r²SCAN gives a free-standing 1.09 nm thick (110) film of Ir (space group Fm-3m) (8-atomic-layer slab, ordered F adsorption on the top side at 9.5 × 10¹⁴ atoms/cm², conduction along [1-10] at 300 K, site-projected within atomic spheres) (remark: magnetic here, unlike the bulk, perhaps spuriously; functionals differ widely on its moments) a proportion of the total ballistic conductance G_bal in the fluorine adlayer of 1.5 %, a proportion of the total ballistic conductance G_bal in atomic plane 1, counting from the top of 13.5 %, a proportion of the total ballistic conductance G_bal in atomic plane 2, counting from the top of 12.8 %, a proportion of the total ballistic conductance G_bal in atomic plane 3, counting from the top of 9.9 %, a proportion of the total ballistic conductance G_bal in atomic plane 4, counting from the top of 11.7 % and a proportion of the total ballistic conductance G_bal in atomic plane 5, counting from the top of 11.2 %.